{"formula": "bare TiN(100)", "case": "surface Ti atom (bonded to 5 N, and to F of the adsorbate; level with the adsorbate-free surface's top heavy atom; one of 4 alike) beside the adsorbed product of the step WF6 → WF5* + F*, coverage 0.86 per nm²", "xc": "r2SCAN+rVV10", "remark": "the program warned about the relaxation's electronic state; the product may have lower forms", "Ti-N bond length (min) [Å]": 2.06, "longest Ti-N bond distance [Å]": 2.18, "d(Ti–F_ads) [Å]": 2.07}